{"compound": "amorphous In-Ga-Zn-O (In:Ga:Zn = 5:1:6)", "system": "Zn atom (bonded to 5 O; 3.44 Å from the defect) at an O vacancy holding two H (charge 0; as two H on metals; the missing O was bonded to 4 Zn; nearest metals Zn at 1.9 Å, Zn at 1.9 Å, Zn at 1.9 Å, Zn at 2.2 Å and Ga at 3.5 Å)", "method": "r²SCAN", "remark": "not checked against measurements; a learned potential made the glass; with the core hole its sign may differ", "initial-state contribution to the Zn 1s binding energy shift from the average over Zn atoms in the defect-free film [eV]": -0.41, "Zn 1s binding energy shift without final-state effects, relative to the same atom in the absence of the defect [eV]": -0.15}
{"compound": "a-In-Zn-O (cation ratio In:Zn = 1:1)", "system": "Zn atom (bonded to 4 O; 3.62 Å from the defect) at an O vacancy with one H 2.2 Å away (charge -1; as H on metal; the missing O was bonded to 2 In and 1 Zn; the metals nearest to the vacant site are Zn at 1.7 Å, In at 1.7 Å, In at 1.9 Å, Zn at 3.1 Å and Zn at 3.5 Å)", "method": "r²SCAN", "remark": "not checked against measurements; a learned potential made the glass; it may ionize in a larger cell; metals trap two of the electrons, and in HSE06 such forms are almost never as stable as charge +1; without the cell's charged background, about 0.2 eV higher per unit of positive charge; with the core hole its sign may differ", "initial-state contribution to the Zn 1s binding energy shift from the average over Zn atoms in the defect-free film [eV]": 0.26, "Zn 1s binding energy shift without final-state effects, relative to the same atom in the absence of the defect [eV]": 0.08}
{"compound": "a-Ga-Zn-O (cation ratio Ga:Zn = 1:5)", "system": "Zn atom (bonded to 4 O; 3.49 Å from the defect) at an O vacancy holding two H (charge +2; as one H on metal and a hydroxyl; the missing O was bonded to 4 Zn; nearest metals Zn at 1.9 Å, Zn at 2.0 Å, Zn at 2.4 Å, Zn at 2.7 Å and Zn at 3.5 Å)", "method": "r²SCAN", "remark": "not checked against measurements; a learned potential made the glass; without the cell's charged background, about 0.2 eV higher per unit of positive charge; with the core hole its sign may differ", "initial-state contribution to the Zn 1s binding energy shift from the average over Zn atoms in the defect-free film [eV]": -0.27, "Zn 1s binding energy shift without final-state effects, relative to the same atom in the absence of the defect [eV]": 0.09}
{"compound": "a-In-Zn-O (cation ratio In:Zn = 1:2)", "system": "Zn atom (bonded to 4 O; 3.12 Å from the defect) at an O vacancy (charge 0; the missing O was bonded to 4 Zn; nearest metals Zn at 1.4 Å, Zn at 1.6 Å, Zn at 1.7 Å, Zn at 2.3 Å and Zn at 3.1 Å)", "method": "r²SCAN", "remark": "not checked against measurements; a learned potential made the glass; with the core hole its sign may differ", "initial-state contribution to the Zn 1s binding energy shift from the average over Zn atoms in the defect-free film [eV]": 0.12, "Zn 1s binding energy shift without final-state effects, relative to the same atom in the absence of the defect [eV]": -0.04}
{"compound": "amorphous In-Zn oxide (In:Zn = 1:3)", "system": "Zn atom (neighbours O at 1.95, 1.99, 2.04 and 2.07 Å; nearest metal Zn at 2.81 Å; 2.44 Å from the defect) at interstitial H (charge +1; as a hydroxyl; nearest metals Zn at 2.4 Å, Zn at 2.4 Å, Zn at 2.5 Å, Zn at 2.5 Å and In at 3.0 Å)", "method": "r²SCAN", "remark": "not checked against measurements; a learned potential made the glass; includes a lasting rearrangement of the glass; without the cell's charged background, about 0.2 eV higher per unit of positive charge; with the core hole its sign may differ", "initial-state contribution to the Zn 1s binding energy shift from the average over Zn atoms in the defect-free film [eV]": 0.08, "Zn 1s binding energy shift without final-state effects, relative to the same atom in the absence of the defect [eV]": 0.35}
{"compound": "a-Ga-Zn-O (cation ratio Ga:Zn = 2:1)", "system": "Zn atom (bonded to 4 O; 3.92 Å from the defect) at interstitial H (charge -1; as a hydroxyl; nearest metals Zn at 2.3 Å, Ga at 2.5 Å, Ga at 3.1 Å, Zn at 3.4 Å and Ga at 3.4 Å)", "method": "r²SCAN", "remark": "not checked against measurements; a learned potential made the glass; metals trap two of the electrons; without the cell's charged background, about 0.2 eV higher per unit of positive charge; with the core hole its sign may differ", "initial-state contribution to the Zn 1s binding energy shift from the average over Zn atoms in the defect-free film [eV]": -0.80, "Zn 1s binding energy shift without final-state effects, relative to the same atom in the absence of the defect [eV]": 0.07}
{"compound": "amorphous In-Zn oxide (In:Zn = 1:5)", "system": "Zn atom (with a share of the trapped electrons; neighbours O at 1.95, 1.96 and 2.01 Å; nearest metal In at 2.77 Å; 2.07 Å from the defect) at an O vacancy (charge 0; the missing O was bonded to 2 In and 2 Zn; nearest metals In at 1.7 Å, Zn at 1.9 Å, Zn at 2.1 Å, In at 2.9 Å and Zn at 3.2 Å)", "method": "r²SCAN", "remark": "not checked against measurements; a learned potential made the glass; it may ionize in a larger cell; with the core hole its sign may differ", "initial-state contribution to the Zn 1s binding energy shift from the average over Zn atoms in the defect-free film [eV]": 0.62, "Zn 1s binding energy shift without final-state effects, relative to the same atom in the absence of the defect [eV]": 0.79}
{"compound": "amorphous In-Ga-Zn-O (In:Ga:Zn = 1:2:1)", "system": "Zn atom (bonded to 5 O; 3.79 Å from the defect) at an O vacancy holding one H (charge -1; as H on metal; the missing O was bonded to 1 In and 2 Ga; nearest metals Ga at 1.9 Å, In at 2.0 Å, Ga at 2.5 Å, Zn at 2.7 Å and In at 3.1 Å)", "method": "r²SCAN", "remark": "not checked against measurements; a learned potential made the glass; metals trap two of the electrons, and in HSE06 such forms are almost never as stable as charge +1; includes a lasting rearrangement of the glass; without the cell's charged background, about 0.2 eV higher per unit of positive charge; with the core hole its sign may differ", "initial-state contribution to the Zn 1s binding energy shift from the average over Zn atoms in the defect-free film [eV]": -0.34, "Zn 1s binding energy shift without final-state effects, relative to the same atom in the absence of the defect [eV]": 0.07}
{"compound": "amorphous In-Ga-Zn-O (In:Ga:Zn = 3:1:2)", "system": "Zn atom (bonded to 4 O; 3.31 Å from the defect) at interstitial H (charge -1; as H on metal; nearest metals In at 1.9 Å, In at 2.0 Å, Zn at 2.3 Å, Zn at 2.8 Å and In at 3.2 Å)", "method": "r²SCAN", "remark": "not checked against measurements; a learned potential made the glass; usually not the lowest form at this charge; without the cell's charged background, about 0.2 eV higher per unit of positive charge; with the core hole its sign may differ", "initial-state contribution to the Zn 1s binding energy shift from the average over Zn atoms in the defect-free film [eV]": -0.23, "Zn 1s binding energy shift without final-state effects, relative to the same atom in the absence of the defect [eV]": -0.16}
{"compound": "amorphous In-Ga-Zn oxide (In:Ga:Zn = 2:3:1)", "system": "Zn atom (bonded to 4 O; 3.27 Å from the defect) at an O vacancy (charge 0; the missing O was bonded to 3 In; nearest metals In at 1.4 Å, In at 2.1 Å, In at 2.2 Å, Ga at 3.1 Å and Zn at 3.3 Å)", "method": "r²SCAN", "remark": "not checked against measurements; a learned potential made the glass; with the core hole its sign may differ", "initial-state contribution to the Zn 1s binding energy shift from the average over Zn atoms in the defect-free film [eV]": 0.22, "Zn 1s binding energy shift without final-state effects, relative to the same atom in the absence of the defect [eV]": 0.01}
{"compound": "amorphous In-Ga-Zn-O (In:Ga:Zn = 4:1:1)", "system": "Zn atom (neighbours O at 1.90, 1.98 and 2.12 Å; H at 1.75 Å; nearest metal In at 3.04 Å; 1.75 Å from the defect) at interstitial H (charge -1; as H on metal; nearest metals Zn at 1.8 Å, In at 1.8 Å, Zn at 3.2 Å, Ga at 3.4 Å and Ga at 3.7 Å)", "method": "r²SCAN", "remark": "not checked against measurements; a learned potential made the glass; usually not the lowest form at this charge; includes a lasting rearrangement of the glass; without the cell's charged background, about 0.2 eV higher per unit of positive charge; with the core hole its sign may differ", "initial-state contribution to the Zn 1s binding energy shift from the average over Zn atoms in the defect-free film [eV]": 0.25, "Zn 1s binding energy shift without final-state effects, relative to the same atom in the absence of the defect [eV]": 0.57}
{"compound": "amorphous Ga-Zn oxide (Ga:Zn = 1:2)", "system": "Zn atom (bonded to 4 O; 3.46 Å from the defect) at an O vacancy (charge +2; the missing O was bonded to 2 Ga and 2 Zn; nearest metals Zn at 2.1 Å, Ga at 2.5 Å, Ga at 2.6 Å, Ga at 2.6 Å and Zn at 2.7 Å)", "method": "r²SCAN", "remark": "not checked against measurements; a learned potential made the glass; without the cell's charged background, about 0.2 eV higher per unit of positive charge; with the core hole its sign may differ", "initial-state contribution to the Zn 1s binding energy shift from the average over Zn atoms in the defect-free film [eV]": 0.05, "Zn 1s binding energy shift without final-state effects, relative to the same atom in the absence of the defect [eV]": -0.18}